Simulation summary

Calculations on an adsorbed Sn monomer on Si(100)-(2×1) with one H at each end of every surface dimer with r2SCAN+rVV10 yield a distance to the nearest Si atom (at its lowest site) of 2.62 Å, a height above the clean surface's outermost atom (at its lowest site) of 0.44 Å, a Bader charge (at its lowest site) of 0.39 e and a magnitude of its Hirshfeld spin moment (at its lowest site) of 0.00 μB.